Simulation summary

Task: estimate the PBEsol on HSE06 geometries result for Li on Zn's site next to N on O's site in InGaZnO4 (P2/m) (Ga and Zn ordered in rows, charge +3, spin 1/2, on the O site with 2 Ga and 2 Zn at a mean 1.99 Å, about C1 symmetry, nucleus: Zn with 4 O at 1.93 to 2.16 Å, 3.01 Å from the atom with the most spin).
Answer: quadrupole coupling eQVzz/h of ⁶⁷Zn 49.0 MHz and net spin on the atom (in its Voronoi cell) 0.004 electrons

Q: What does r2SCAN on HSE06 geometries give for a silver-for-zinc substitution (Ag_Zn) in wurtzite ZnO (charge 0, spin 1/2, about C3v symmetry, nucleus: Zn with 4 O at 1.95 to 1.98 Å, 3.23 Å from the atom with the most spin, mean of 3 alike)?
A: The quadrupole coupling eQVzz/h of ⁶⁷Zn is 2.65 MHz and the net spin on the atom (in its Voronoi cell) is 0.006 electrons.

Q: What does DD-PBE0 on HSE06 geometries give for a zinc–copper defect pair (Zn_Si–Cu_i) in Si-I (charge +1, spin 1, about C3v symmetry, nucleus: Zn with 4 Si at 2.27 to 2.56 Å and 1 Cu at 2.34 Å, part of the defect, 2.55 Å from the atom with the most spin) (remark: the ground state is unsure; probably depends on the cell's size)?
A: The quadrupole coupling eQVzz/h of ⁶⁷Zn is -41.0 MHz and the net spin on the atom (in its Voronoi cell) is 0.155 electrons.